Calculated properties

Crystal; Case; Functional; Remark; Result
gaseous [B(iPr)3]2; -; PBE0-D3(BJ); -; "B-C distance (centre to ligand) 1.579 Å; intrinsic atomic orbital charge on the central B 0.37 e; Bader charge on the central B 1.96 e; distance between the two central atoms 6.197 Å"
Si(100)(2×1) with 0.5 ML OH and 0.5 ML H paired on each dimer, with OH confined to one side of the row; "surface Si atom (bonded to H and 2 Si, and to C of the adsorbate; 1.4 Å below the adsorbate-free surface's top heavy atom) beside reacted EtCOOH (inserted into a surface Si-Si bond), coverage 0.85 per nm²"; r²SCAN ΔSCF on r²SCAN+rVV10 geometries; other products may be lower; "core-level Si 2p3/2 binding energy (from the vacuum level of the adsorbate-free surface, calibrated to one measured line) 104.06 eV; core-level Si 2p3/2 binding-energy shift (relative to the substrate's own line) 0.49 eV; initial-state part of the Si 2p3/2 shift (relative to the substrate's own line) 0.06 eV; final-state (screening) part of the Si 2p3/2 shift (relative to the substrate's own line) 0.43 eV"
reaction Ru(tmm)(CO)3* → Ru(CH2C(CH)CH2)(CO)3* + H* on Ru(0001); tmm: trimethylenemethane; harmonic transition-state theory on r²SCAN+rVV10//rev-vdW-DF2; the same calculation in rev-vdW-DF2 missed its lab check on barriers; "log10 of the forward rate constant in s⁻¹ (200 °C) 9.9; log10 of the forward rate constant in s⁻¹ (300 °C) 10.4; log10 of the forward rate constant in s⁻¹ (400 °C) 10.8; log10 of the reaction probability per collision from the gas (300 °C) 0.0"
an isolated pair of neutral Co and Tc atoms; lowest electronic state found, classical scattering by the repulsive part of the potential, by centre-of-mass energy; scalar-relativistic CCSD(T); "not checked against measurements; less sure, as one determinant describes the pair poorly"; "momentum-transfer cross section (at 100 eV) 3.62 Å²; momentum-transfer cross section (at 300 eV) 2.36 Å²; momentum-transfer cross section (at 1000 eV) 1.36 Å²; momentum-transfer cross section (at 3000 eV) 0.734 Å²"